Computed values

[r2SCAN+D4] Sr4Ca3Au2 in C2/m, monoclinic, (010) face, 4.1 Å thick: electron work function = 2.48 eV
[HSE06] Cu2CdGeS3Te in Cm, (010) surface, 11.9 Å film: γ_surf = 0.40 J/m²
[HSE06] SrGe2O5 in P-1, Si substituting for Ge (site 1 of 3), 1 in 8: substitution energy E_sub = -2.73 eV
[PBEsol] Y5Ir4Ni in P4/mmm, tetragonal, (110) face, 7.1 Å thick: theoretical energy gap = 0.00 eV
[PBEsol] V4CuTe8 in F-43m, cubic, (001) face, 10.7 Å thick: electronic density of states near the Fermi level (within about 0.2 eV) = 0.605 states/eV per atom, spin polarization near E_F = 37.69 %, largest local magnetic moment (spin contribution) = 1.581 μB
[r²SCAN] ZnAl5S8 in I-4m2, tetragonal, point defect Zn_S (q = 0) (next to 3 Al and 1 Zn), 28 atoms per supercell, pure elements as reference: formation energy E_f = 4.47 eV
[LDA] Ag4Cu3 in R-3m, rhombohedral: electronic density of states near the Fermi level (within about 0.4 eV) = 0.272 states/eV per atom
[WC] Sc2RhPd in P4/mmm, tetragonal, (110) face, 11.3 Å thick: electronic density of states near the Fermi level (within about 0.2 eV) = 0.630 states/eV per atom
[r2SCAN+rVV10] Pd2NiSe4 in Imma, neutral Ni-on-Se antisite (next to 2 Ni and 2 Pd), 28-atom cell, from the pure elements: formation energy E_f = 2.38 eV
[PBEsol] AsS2, ultrathin sheet: electron affinity (EA) = 3.84 eV
[PBEsol+DMFT] calcite-type FeBO3, point defect B_Fe (q = 0), 40 atoms/cell: long-time d-shell moment in the paramagnet (maximum over sites) = 4.728 μB, largest instantaneous d-shell moment m_inst = 4.752 μB
[SOGGA11] Sr2In2Al in C2/m, neutral H interstitial, 30-atom cell: electronic density of states near the Fermi level (within about 0.4 eV) = 0.483 states/eV per atom
[PBEsol] MgScHf in P4/nmm, tetragonal: electronic density of states near the Fermi level (within about 0.2 eV) = 0.868 states/eV per atom, Voigt–Reuss–Hill shear modulus = 38.03 GPa, Hill Young's modulus E_H = 94.89 GPa, elastic constant C11 = 125.5 GPa, elastic constant C12 = 21.86 GPa, elastic constant C13 = 45.60 GPa
[r2SCAN+SOC] Pd5Zn4Al in P4/mmm, tetragonal, (110) face, 8.8 Å thick (remark: doubtful: it includes the strain energy of another functional's geometry): γ_surf = 1.30 J/m²
[r²SCAN] RuAl8, (100)-oriented film, roughly 13 Å in thickness, a {110} face of the cubic parent, outermost aluminum substituted with cobalt: electronic density of states near the Fermi level (within about 0.2 eV) = 0.541 states/eV per atom, spin polarization near E_F = -21.72 %, largest local magnetic moment (spin contribution) = 1.990 μB
[PBEsol] Ca3Pd4Al4 in I-42m: electronic density of states near the Fermi level (within about 0.4 eV) = 0.480 states/eV per atom
[rMS-RPBEl] TiRu2Ni2Al3 in Cm, monoclinic: electronic density of states near the Fermi level (within about 0.4 eV) = 0.436 states/eV per atom
[PBEsol] RuCoNi in Pmm2, orthorhombic, (010) face, 12.5 Å thick: average nearest-neighbor distance = 2.431 Å, height difference between the highest and lowest nuclei in the film = 10.65 Å, shortest interatomic distance = 2.373 Å
[HSE06] Hf3ZrCN2 in R3m, rhombohedral, (11-20) face, 4.8 Å thick: electron work function = 3.27 eV
[r²SCAN] CuGaSiSe4 in I-4, neutral Cu vacancy, 35-atom cell, from the pure elements: formation energy E_f = 0.93 eV
[mBEEF] Cs2PdH4 in P42/mnm, tetragonal: cell volume per atom = 25.9 Å3/atom
[HSE06] Zr5C2N3 in I4/mmm, tetragonal, (110) face, 9.2 Å thick: theoretical energy gap = 0.00 eV
[PET-MAD-S 1.6 (machine-learned potential)] PdAuAgIn in I-4m2, tetragonal: elastic constant C44 = 56.52 GPa, Hill-averaged Poisson ratio = 0.391
[PBEsol] BaMgGa3 in I-4m2, tetragonal, (100) face, 6.8 Å thick: electron work function = 3.60 eV
[HSE06] Mg2Cd4Se2S3Te in Cm: mixing enthalpy with respect to Cm Mg2Cd4Se5Te and Cm Mg2Cd4S5Te = -1.045 meV atom⁻¹
[r²SCAN] CuAsSe2 in Pna21, (100) surface, 7.6 Å film: electron affinity (EA) = 4.61 eV
[MS1] In2BAs3 in P3m1, trigonal, point defect V_As (q = 0) (site 5 of 6), 48 atoms per supercell, pure elements as reference (remark: doubtful: it includes the strain energy of another functional's geometry): formation energy E_f = 1.58 eV
[r²SCAN] Ge9Si5 in Cm, monoclinic, point defect P_Si (site 2 of 5), substitution level 1/15: substitution energy E_sub = 0.69 eV
[optB88-vdW] BaCaSn2O6 in Pmn21, orthorhombic, point defect V_Sn (q = 0), 40 atoms per supercell, pure elements as reference (remark: doubtful: it includes the strain energy of another functional's geometry): formation energy E_f = 9.63 eV
[rev-vdW-DF2] MgPtPdAu in Pmmm, orthorhombic, point defect Pd_Pt (q = 0), 32 atoms per supercell, pure elements as reference (remark: doubtful: it includes the strain energy of another functional's geometry): formation energy E_f = 0.02 eV
[PBEsol] rocksalt TiC in Fm-3m, cubic, point defect Rh_Ti, substitution level 1/16: unit-cell parameter a = 4.291 Å, mean distance between the dopant and its 6 nearest neighbours = 2.169 Å, change in cell volume per atom = -0.173 %
[LDA] Zr2AlSi2 in P-1, triclinic, point defect Ga_Al, substitution level 1/6: electronic density of states near the Fermi level (within about 0.4 eV) = 0.444 states/eV per atom